Calculated properties

crystal; space group; theory; volume [Å³ per atom]
SrAu3; R-3m; DFT-PBEsol; 23.4